HSE06 on r²SCAN geometries run on amorphous In-Ga-Zn-O (In:Ga:Zn = 3:1:2), In atom (bonded to 5 O; 3.59 Å from the defect) at interstitial H (charge -1; as a hydroxyl; nearest metals Ga at 2.4 Å, In at 2.6 Å, In at 2.7 Å, Zn at 3.3 Å and In at 3.6 Å) (remark: such values missed their lab check, which had only other elements; a learned potential made the glass; it may ionize in a larger cell; metals trap two of the electrons, and in HSE06 such forms are almost never as stable as charge +1) finished: quadrupole coupling C_Q of ¹¹⁵In = -220 MHz
r2SCAN meta-GGA run on amorphous In-Ga-Zn-O (In:Ga:Zn = 1:2:1), In atom (bonded to 6 O at 2.05 to 2.39 Å), pristine, quenched model 3 (remark: such values missed their lab check, which had only other elements; a learned potential made the glass) finished: quadrupole coupling C_Q of ¹¹⁵In = -290 MHz, field-gradient asymmetry η = 0.50
LAK on r²SCAN geometries run on amorphous In-Ga-Zn-O (In:Ga:Zn = 4:2:3), In atom (bonded to 5 O at 2.07 to 2.19 Å), pristine, quenched model 5 (remark: such values missed their lab check, which had only other elements; a learned potential made the glass) finished: quadrupole coupling C_Q of ¹¹⁵In = 101 MHz
r2SCAN meta-GGA run on amorphous In-Ga-Zn-O (In:Ga:Zn = 3:1:1), In atom (bonded to 5 O; to 6 O without the defect; 2.59 Å from the defect) at an O vacancy (charge 0; the missing O was bonded to 4 In; nearest metals In at 1.9 Å, In at 2.0 Å, In at 2.6 Å, In at 2.6 Å and In at 3.6 Å) (remark: such values missed their lab check, which had only other elements; a learned potential made the glass) finished: quadrupole coupling C_Q of ¹¹⁵In = -230 MHz, field-gradient asymmetry η = 0.08
LAK on r²SCAN geometries run on amorphous In2O3, In atom (bonded to 6 O; 3.85 Å from the defect) at an O vacancy holding one H (charge -1; as H on metal; the missing O was bonded to 3 In; nearest metals In at 1.4 Å, In at 1.9 Å, In at 2.3 Å, In at 3.1 Å and In at 3.8 Å) (remark: such values missed their lab check, which had only other elements; a learned potential made the glass; metals trap two of the electrons, and in HSE06 such forms are almost never as stable as charge +1) finished: quadrupole coupling C_Q of ¹¹⁵In = -287 MHz
LAK on r²SCAN geometries run on amorphous In-Ga-Zn-O (In:Ga:Zn = 2:1:3), In atom (bonded to 5 O; 2.65 Å from the defect) at interstitial H (charge +1; as a hydroxyl; nearest metals Zn at 2.5 Å, In at 2.7 Å, In at 2.7 Å, In at 2.7 Å and Zn at 2.9 Å) (remark: such values missed their lab check, which had only other elements; a learned potential made the glass; includes a lasting rearrangement of the glass) finished: quadrupole coupling C_Q of ¹¹⁵In = 133 MHz
r2SCAN meta-GGA run on amorphous In-Ga-Zn oxide (In:Ga:Zn = 2:1:1), In atom (bonded to 5 O; 2.36 Å from the defect) at an O vacancy (charge +2; the missing O was bonded to 1 In, 1 Ga and 2 Zn; nearest metals Zn at 1.9 Å, In at 2.4 Å, Zn at 2.8 Å, Ga at 2.8 Å and Ga at 3.6 Å) (remark: such values missed their lab check, which had only other elements; a learned potential made the glass; includes a lasting rearrangement of the glass; the sign means little, as η is near 1) finished: quadrupole coupling C_Q of ¹¹⁵In = 251 MHz, field-gradient asymmetry η = 0.94
r2SCAN meta-GGA run on amorphous In-Ga-Zn-O (In:Ga:Zn = 2:1:2), In atom (bonded to 6 O; 2.78 Å from the defect) at interstitial H (charge +1; as a hydroxyl; nearest metals In at 2.5 Å, In at 2.7 Å, In at 2.8 Å, Zn at 2.8 Å and In at 2.9 Å) (remark: such values missed their lab check, which had only other elements; a learned potential made the glass; includes a lasting rearrangement of the glass) finished: quadrupole coupling C_Q of ¹¹⁵In = 319 MHz, field-gradient asymmetry η = 0.61
HSE06 on r²SCAN geometries run on amorphous In-Ga-Zn-O (In:Ga:Zn = 2:2:1), In atom (bonded to 6 O; 2.63 Å from the defect) at interstitial H (charge +1; as a hydroxyl; nearest metals Ga at 2.3 Å, Ga at 2.3 Å, Zn at 2.4 Å, Zn at 2.5 Å and In at 2.6 Å) (remark: such values missed their lab check, which had only other elements; a learned potential made the glass; includes a lasting rearrangement of the glass) finished: quadrupole coupling C_Q of ¹¹⁵In = 358 MHz
r2SCAN meta-GGA run on amorphous In-Ga-Zn oxide (In:Ga:Zn = 10:1:1), In atom (bonded to 6 O; 3.63 Å from the defect) at interstitial H (charge +1; as a hydroxyl; nearest metals In at 2.5 Å, In at 2.6 Å, Zn at 2.8 Å, In at 3.1 Å and Ga at 3.3 Å) (remark: such values missed their lab check, which had only other elements; a learned potential made the glass) finished: quadrupole coupling C_Q of ¹¹⁵In = 206 MHz, field-gradient asymmetry η = 0.53
LAK on r²SCAN geometries run on amorphous In-Ga-Zn-O (In:Ga:Zn = 4:1:1), In atom (bonded to 5 O and 1 H; to 6 O without the defect; 1.84 Å from the defect) at an O vacancy holding one H (charge -1; as H on metal; the missing O was bonded to 1 In and 2 Ga; nearest metals Zn at 1.7 Å, In at 1.8 Å, In at 2.3 Å, In at 2.4 Å and Ga at 3.5 Å) (remark: such values missed their lab check, which had only other elements; a learned potential made the glass; metals trap two of the electrons, and in HSE06 such forms are almost never as stable as charge +1) finished: quadrupole coupling C_Q of ¹¹⁵In = -57 MHz
HSE06 on r²SCAN geometries run on amorphous InGaZnO4, In atom (bonded to 6 O; 3.30 Å from the defect) at an O vacancy holding two H (charge 0; as two H on metals; the missing O was bonded to 2 In and 1 Zn; nearest metals In at 2.0 Å, In at 2.4 Å, Zn at 3.2 Å, Ga at 3.3 Å and Ga at 3.6 Å) (remark: such values missed their lab check, which had only other elements; a learned potential made the glass) finished: quadrupole coupling C_Q of ¹¹⁵In = -227 MHz
r2SCAN meta-GGA run on amorphous In-Ga-Zn-O (In:Ga:Zn = 1:3:2), In atom (bonded to 6 O; 3.54 Å from the defect) at an O vacancy holding one H (charge +1; as H on metal; the missing O was bonded to 1 In and 2 Ga; nearest metals Ga at 1.9 Å, Ga at 1.9 Å, In at 2.7 Å, Zn at 3.4 Å and In at 3.5 Å) (remark: such values missed their lab check, which had only other elements; a learned potential made the glass) finished: quadrupole coupling C_Q of ¹¹⁵In = 94 MHz, field-gradient asymmetry η = 0.22
LAK on r²SCAN geometries run on amorphous In-Ga-Zn-O (In:Ga:Zn = 5:1:3), In atom (bonded to 6 O; 3.05 Å from the defect) at interstitial H (charge -1; as H on metal; nearest metals Zn at 1.7 Å, In at 2.0 Å, In at 3.0 Å, Zn at 3.1 Å and In at 3.5 Å) (remark: such values missed their lab check, which had only other elements; a learned potential made the glass; usually not the lowest form at this charge) finished: quadrupole coupling C_Q of ¹¹⁵In = 68 MHz
HSE06 on r²SCAN geometries run on amorphous In-Ga-Zn-O (In:Ga:Zn = 3:2:1), In atom (neighbours O at 2.12, 2.16, 2.16 and 2.22 Å; H at 1.79 Å; nearest metal In at 3.23 Å; 1.79 Å from the defect) at an O vacancy holding one H (charge -1; as H on metal; the missing O was bonded to 2 In, 1 Ga and 1 Zn; nearest metals Ga at 2.1 Å, In at 2.1 Å, Zn at 2.4 Å, In at 2.5 Å and In at 3.6 Å) (remark: such values missed their lab check, which had only other elements; a learned potential made the glass; metals trap two of the electrons, and in HSE06 such forms are almost never as stable as charge +1; includes a lasting rearrangement of the glass) finished: quadrupole coupling C_Q of ¹¹⁵In = 394 MHz, field-gradient asymmetry η = 0.52
r2SCAN meta-GGA run on amorphous In-Ga oxide (In:Ga = 3:1), In atom (bonded to 5 O; 3.76 Å from the defect) at an O vacancy holding one H (charge -1; as H on metal; the missing O was bonded to 3 In and 1 Ga; nearest metals In at 2.0 Å, Ga at 2.1 Å, In at 2.5 Å, In at 3.3 Å and In at 3.6 Å) (remark: such values missed their lab check, which had only other elements; a learned potential made the glass; it may ionize in a larger cell; metals trap two of the electrons, and in HSE06 such forms are almost never as stable as charge +1; includes a lasting rearrangement of the glass) finished: quadrupole coupling C_Q of ¹¹⁵In = 285 MHz, field-gradient asymmetry η = 0.41
r2SCAN meta-GGA run on In-Zn-O in the amorphous phase (In:Zn at. ratio 2:1), In atom (bonded to 6 O; 3.30 Å from the defect) at interstitial H (charge -1; as a hydroxyl; nearest metals Zn at 2.3 Å, Zn at 2.5 Å, In at 2.7 Å, In at 2.9 Å and In at 2.9 Å) (remark: such values missed their lab check, which had only other elements; a learned potential made the glass; it may ionize in a larger cell; metals trap two of the electrons, and in HSE06 such forms are almost never as stable as charge +1; includes a lasting rearrangement of the glass) finished: quadrupole coupling C_Q of ¹¹⁵In = 256 MHz, field-gradient asymmetry η = 0.52
r2SCAN meta-GGA run on In-Ga-O in the amorphous phase (In:Ga at. ratio 2:1), In atom (bonded to 6 O and 1 H; to 7 O without the defect; 1.93 Å from the defect) at interstitial H (charge -1; as H on metal; nearest metals In at 1.9 Å, In at 1.9 Å, Ga at 2.5 Å, Ga at 2.6 Å and In at 3.2 Å) (remark: such values missed their lab check, which had only other elements; a learned potential made the glass; usually not the lowest form at this charge; includes a lasting rearrangement of the glass) finished: quadrupole coupling C_Q of ¹¹⁵In = -190 MHz, field-gradient asymmetry η = 0.28
r2SCAN meta-GGA run on In-Zn-O in the amorphous phase (In:Zn at. ratio 1:1), In atom (bonded to 5 O; 3.71 Å from the defect) at an O vacancy holding one H (charge +1; as H on metal; the missing O was bonded to 4 In; nearest metals In at 2.1 Å, In at 2.1 Å, In at 2.4 Å, In at 2.5 Å and In at 3.6 Å) (remark: such values missed their lab check, which had only other elements; a learned potential made the glass) finished: quadrupole coupling C_Q of ¹¹⁵In = 358 MHz, field-gradient asymmetry η = 0.08
r2SCAN meta-GGA run on amorphous In-Zn oxide (In:Zn = 5:1), In atom (bonded to 5 O; 3.57 Å from the defect) at interstitial H (charge +1; as a hydroxyl; nearest metals In at 2.4 Å, In at 2.5 Å, In at 2.6 Å, In at 2.8 Å and In at 3.3 Å) (remark: such values missed their lab check, which had only other elements; a learned potential made the glass) finished: quadrupole coupling C_Q of ¹¹⁵In = 258 MHz, field-gradient asymmetry η = 0.60
r2SCAN meta-GGA run on amorphous In-Ga-Zn oxide (In:Ga:Zn = 5:1:6), In atom (bonded to 5 O; 3.74 Å from the defect) at an O vacancy (charge 0; the missing O was bonded to 1 In, 1 Ga and 1 Zn; nearest metals Zn at 1.5 Å, Ga at 1.7 Å, In at 2.7 Å, Zn at 3.2 Å and Zn at 3.4 Å) (remark: such values missed their lab check, which had only other elements; a learned potential made the glass; it may ionize in a larger cell) finished: quadrupole coupling C_Q of ¹¹⁵In = -252 MHz, field-gradient asymmetry η = 0.61
HSE06 on r²SCAN geometries run on amorphous In-Ga-Zn-O (In:Ga:Zn = 2:3:1), In atom (bonded to 6 O; 2.42 Å from the defect) at an O vacancy holding two H (charge 0; as two H on metals; the missing O was bonded to 2 In, 1 Ga and 1 Zn; nearest metals In at 1.8 Å, Ga at 2.1 Å, Zn at 2.4 Å, In at 2.4 Å and In at 3.4 Å) (remark: such values missed their lab check, which had only other elements; a learned potential made the glass) finished: quadrupole coupling C_Q of ¹¹⁵In = -302 MHz